Benchmark for NdCu2Ge2 (I4/mmm)

Lattice constant a: calculated: PBEsol 4.09 Å | lab: 4.129 Å (CeAl2Ga2 type)
Lattice constant c: calculated: PBEsol 10.14 Å | lab: 10.216 Å (CeAl2Ga2 type)